Simulation summary

We ran DFT (r2SCAN) on Ni2Pd4CuAu (space group P4/mmm) and found that its formation energy per atom is 0.01 eV per atom.

When CuGaMoO5 (space group P21/c) is calculated with DFT (r2SCAN), the formation energy per atom is -1.73 eV per atom.

When GdB$_2$C (space group No. 135) is calculated with DFT (r2SCAN), the formation energy per atom is -0.55 eV per atom.

We ran r2SCAN+rVV10 on Cu$_2$RuTe$_3$ (space group No. 36) and found that its formation energy per atom is -0.11 eV per atom.

We ran DFT (r2SCAN) on AgCu$_3$Ni$_2$Ge$_2$S$_8$ (space group No. 3) and found that its formation energy per atom is -0.39 eV per atom.

When SnIrS$_4$ (space group No. 62) is calculated with r2SCAN+rVV10, the formation energy per atom is -0.52 eV per atom.

We ran r2SCAN+U on TlFeO(CO3) (space group P-62m, #189) and found that its formation energy per atom is -1.38 eV per atom.

We ran hybrid DFT (HSE06) on In(NO$_3$)$_3$ (space group No. 167) and found that its formation energy per atom is -0.47 eV per atom. In experiments on In(NO3)3 (phase not stated), the formation enthalpy is -632 kJ/mol (298.15 K).

When MgInMoO4 (space group Imma) is calculated with r2SCAN+U, the formation energy per atom is -2.24 eV per atom.

When Pt3Ge5 (space group P63/mmc) is calculated with DFT (r2SCAN), the formation energy per atom is -0.33 eV per atom.

When SnGe$_5$Si (space group No. 9) is calculated with DFT (r2SCAN), the formation energy per atom is 0.03 eV per atom.

We ran r2SCAN+rVV10 on Sr$_2$YAlO$_5$ (space group No. 57) and found that its formation energy per atom is -3.43 eV per atom.